First-principles data

Within r²SCAN, tetragonal RhPdGaAl in #99 is found to have an energy width ΔE of the hyperbolic window of 0.00 eV and an interband ε2 averaged over 800–2500 nm of 20.

orthorhombic TlCuNpS3 in #63 was studied in r²SCAN, where its effective mass of electrons equals 2.60 m_0.

Within r2SCAN+U, trigonal YCr2O6 in #162 is found to have a plasma frequency ωp of 1.25 eV, an rms Fermi velocity ⟨v_F²⟩^(1/2) of 1.56 ×10⁵ m/s, a resistivity–mean free path product (ρλ) of 50.6 ×10⁻¹⁶ Ω m², a plasma frequency along the direction where it is lowest of 1.06 eV, a maximum plasma frequency of 1.56 eV and a ρλ product along the best axis of 34.0 ×10⁻¹⁶ Ω m².

trigonal LiAgAl in #156 was studied in r²SCAN, where its optical absorption per unit volume of a small spherical particle in water between 400 and 700 nm equals 13 μm²/μm³ and its optical absorption per unit volume of a small spherical particle in water between 700 and 1350 nm equals 6.9 μm²/μm³.

Within HSE06, trigonal Sr6Au2N3Cl in #164 is found to have a computed energy band gap of 1.29 eV.

Within r²SCAN, monoclinic MgPt6B3 in #8 is found to have an energy width ΔE of the hyperbolic window of 0.00 eV and an interband ε2 averaged over 800–2500 nm of 50.

triclinic C3H6LiO7P in #2 was studied in r2SCAN+rVV10, where its compression modulus equals 20 GPa.

Within r2SCAN+rVV10, C6H14N8O10S in C2/c is found to have a mean Bader atomic volume of carbon of 5.0 Å³, a mean Bader atomic volume of hydrogen of 1.9 Å³, a mean Bader atomic volume of oxygen of 16.5 Å³, a mean Bader atomic volume of nitrogen of 13.9 Å³ and a mean Bader atomic volume of sulfur of 3.5 Å³.

RbK2AgO2 in Pnnm was studied in r²SCAN, where its magnitude of e²qQ/h at the O site equals 5.15 MHz and its highest zero-field quadrupole resonance frequency of the O nuclei equals 1.52 MHz.

Within r²SCAN, hexagonal Ta2Be3Al in #194 is found to have a principal EFG component Vzz at the Ta site of -2.89 ×10²¹ V/m², a Ta quadrupolar asymmetry parameter ηQ of 0.00, a magnitude of e²qQ/h at the Ta site of 221 MHz, a highest zero-field quadrupole resonance frequency of the Ta nuclei of 47.4 MHz, a principal EFG component Vzz at the Be site of 0.26 ×10²¹ V/m² and a Be quadrupolar asymmetry parameter ηQ of 0.26.

Within r2SCAN+rVV10, triclinic C18H19NO2 in #2 is found to have a principal EFG component Vzz at the N site of -7.61 ×10²¹ V/m², a N quadrupolar asymmetry parameter ηQ of 0.02, a magnitude of e²qQ/h at the N site of 3.76 MHz and a highest zero-field quadrupole resonance frequency of the N nuclei of 2.84 MHz.

Within r²SCAN, VFeSb in F-43m is found to have a reflectance at 450 nm of 53 %, a reflectance at 550 nm of 46 %, a reflectance at 633 nm of 44 % and a reflectance at 650 nm of 43 %.

orthorhombic CoPS in #61 was studied in r²SCAN, where its compression modulus equals 153 GPa.

monoclinic Na3AlO3 in #14 was studied in r2SCAN shifted to the HSE06 gap, where its photon energy at which the direct absorption coefficient reaches 1 μm⁻¹ equals 4.97 eV, its computed excess of the optical onset over the energy gap equals 0.50 eV, its photon energy at which the direct absorption coefficient reaches 10 μm⁻¹ equals 5.54 eV, its α_dir(589 nm) equals 0.00 per μm and its maximum theoretical PV efficiency for a 0.5-micrometer-thick absorber (direct absorption only) equals 0.0 %.

Within r²SCAN, Ag3GeF7 in Cm is found to have a mean Bader atomic volume of silver of 18.7 Å³, a mean Bader atomic volume of germanium of 5.5 Å³ and a mean Bader atomic volume of fluorine of 13.1 Å³.

hexagonal La3Pt2In3 in #189 was studied in r²SCAN, where its ρλ along the worst axis equals 31.1 ×10⁻¹⁶ Ω m².

triclinic NiIn(BO3)2 in #2 was studied in r2SCAN+U, where its Néel temperature equals 9.6 K, its T_MFA equals 17 K, its Curie-Weiss temperature θCW equals -15 K, its width of the magnon spectrum equals 11 meV, its maximum magnon velocity v_max equals 4.6 km/s and its slowest spin-wave velocity vsw equals 1.0 km/s.

KEuPO4 in Pnma was studied in r²SCAN, where its m*_DOS (electrons) equals 0.31 m_0, its effective density of states at the conduction band edge at 300 K equals 4.3e+18 per cm³, its energy offset of the next same-spin conduction band equals 0.89 eV, its energy separation to the opposite-spin conduction band minimum equals 0.35 eV, its m*_DOS,h equals 45 m_0 and its valence-band effective DOS at 300 K equals 7.7e+21 per cm³.

Within r2SCAN+rVV10, orthorhombic CoTaSe4 in #31 is found to have a DOS(EF) of 0.12 per eV per atom.

Within HSE06, tetragonal K2CoBr5 in #107 is found to have a computed energy band gap of 0.60 eV.

Within r2SCAN+rVV10, rhombohedral Cs4Y3UTe8 in #166 is found to have a saturation magnetic polarisation Js of 0.055 T.

Zn2InAs2 in P-3m1 was studied in r²SCAN, where its ⟨q_Bader⟩(Zn) equals 0.54 e, its ⟨q_Bader⟩(In) equals 0.76 e and its ⟨q_Bader⟩(As) equals -0.92 e.

Within r2SCAN shifted to the HSE06 gap, rhombohedral Na4Pm3ErS8 in #166 (remark: 4f levels left out) is found to have a photon energy at which the direct absorption coefficient reaches 1 μm⁻¹ of 3.72 eV, a computed excess of the optical onset over the energy gap of 0.65 eV, a photon energy at which the direct absorption coefficient reaches 10 μm⁻¹ of 3.83 eV, an α_dir(589 nm) of 0.00 per μm and a maximum theoretical PV efficiency for a 0.5-micrometer-thick absorber (direct absorption only) of 0.7 %.

Within r²SCAN, monoclinic Ag3Au4Al2 in #12 is found to have an optical absorption per unit volume of a small spherical particle in water between 400 and 700 nm of 21 μm²/μm³ and an optical absorption per unit volume of a small spherical particle in water between 700 and 1350 nm of 2.6 μm²/μm³.